{"compound": "9R-BaRuO3", "space_group": "R-3m", "method": "DFT-HSE06", "density of states within about 0.4 eV of the Fermi energy [states/eV per atom]": 0.364}
{"compound": "Sr2Ag", "space_group": "C2/m", "system": "K-for-Sr substitution (K_Sr) (3-fold site), 1 of 24 replaced", "method": "DFT-HSE06", "density of states within about 0.4 eV of the Fermi energy [states/eV per atom]": 0.655}
{"compound": "Ta2N", "space_group": "P-31m", "method": "TM", "density of states within about 0.4 eV of the Fermi energy [states/eV per atom]": 0.367}
{"compound": "Nb8InHgAl2C4", "space_group": "Imm2", "method": "SOGGA", "density of states within about 0.4 eV of the Fermi energy [states/eV per atom]": 0.423}
{"compound": "La2Pd4ZnHg3", "space_group": "C222", "method": "r²SCAN+SOC", "density of states within about 0.4 eV of the Fermi energy [states/eV per atom]": 0.499}
{"compound": "NiSbAs", "space_group": "Pmn21", "system": "neutral antisite Ni on the As sublattice (Ni_As), cell size N_atoms = 24", "method": "SOGGA", "density of states within about 0.4 eV of the Fermi energy [states/eV per atom]": 0.470}
{"compound": "HfZrTaSi6", "space_group": "P2", "system": "Pb-for-Ta substitution (Pb_Ta), 1 of 4 replaced", "method": "DFT-r2SCAN", "density of states within about 0.4 eV of the Fermi energy [states/eV per atom]": 0.296}
{"compound": "VCoAs", "space_group": "Pnma", "method": "PBEsol+SOC", "density of states within about 0.4 eV of the Fermi energy [states/eV per atom]": 0.916, "highest spin moment of any atom [μ_B]": 0.613, "magnitude of the largest atomic orbital magnetic moment [μ_B]": 0.003}
{"compound": "BaLa2Mn2O7", "space_group": "I4/mmm", "system": "neutral antisite Ba on the La sublattice (Ba_La), cell size N_atoms = 24", "method": "DFT-PBEsol", "density of states within about 0.4 eV of the Fermi energy [states/eV per atom]": 0.143, "spin polarization near the Fermi level [%]": 37.81, "total magnetic moment per cell [μ_B]": 14.9, "highest spin moment of any atom [μ_B]": 3.239}
{"compound": "1T-NbS2", "space_group": "P-3m1", "system": "Si-for-S substitution (Si_S), Si doping level: 5.56%", "method": "MS1", "density of states within about 0.4 eV of the Fermi energy [states/eV per atom]": 0.485}
{"compound": "La4PdSn3", "space_group": "Pmm2", "method": "HSE03", "density of states within about 0.4 eV of the Fermi energy [states/eV per atom]": 0.727}
{"compound": "CaRh2Al2", "space_group": "P4/nmm", "system": "neutral Rh vacancy (5-fold site), 30-atom cell", "method": "SCAN", "density of states within about 0.4 eV of the Fermi energy [states/eV per atom]": 0.373}
{"compound": "Ir4Rh5", "space_group": "I4/mmm", "system": "neutral antisite Rh on the Ir sublattice (Rh_Ir), cell size N_atoms = 27", "method": "DFT-HSE06", "density of states within about 0.4 eV of the Fermi energy [states/eV per atom]": 0.852}
{"compound": "TaMo3S6Se2", "space_group": "P-6m2", "system": "As-for-S substitution (As_S) (site 3 of 3), 1 of 18 replaced", "method": "GFN1-xTB (tight binding)", "remark": "doubtful: it relaxed to a cell whose proportions differ from the given one's by over 8%", "density of states within about 0.4 eV of the Fermi energy [states/eV per atom]": 0.448}
{"compound": "CaCuZnAl", "space_group": "R3m", "system": "neutral Zn-site vacancy (V_Zn), cell size N_atoms = 32", "method": "DFT-r2SCAN", "density of states within about 0.4 eV of the Fermi energy [states/eV per atom]": 0.391}
{"compound": "Mg2Sc3Cu", "space_group": "P4/mmm", "system": "Pb-for-Mg substitution (Pb_Mg), 1 of 8 replaced", "method": "MS0", "density of states within about 0.4 eV of the Fermi energy [states/eV per atom]": 0.791}